First-principles data

[DFT (PBE)] RuNi in R-3m, (10-10) surface, 6.1 Å film: workfunction = 4.78 eV
[DFT (r2SCAN)] rock-salt SiC in Fm-3m, (001) surface, 4.1 Å film: workfunction = 4.69 eV [expt.: SiC (4H, P63mc): work function 4.5 eV]
[rSCAN] B20 CoSi in P213, #198, (001) face, 8.8 Å film: workfunction = 4.58 eV [expt.: CoSi (P213): work function 4.87 eV (polycrystal)]
[DFT (PBE)] CrB-type NiZr, (001) face, 8.1 Å film: workfunction = 3.88 eV
[DFT (PBE)] SrCu2Sb2 in P4/nmm, (100) surface, 9.2 Å film: workfunction = 4.02 eV
[WC] Rb2SbCl6, (111) film, about 12 Å thick, with Na for the outermost Rb: workfunction = 5.74 eV
[DFT (PBEsol)] tetragonal In2Zn in I4/mcm, #140, (101) face, 6.3 Å film: workfunction = 4.12 eV
[DFT (PBE)] orthorhombic NiCo2Si6 in Immm, #71, (100) face, 3.8 Å film: workfunction = 4.70 eV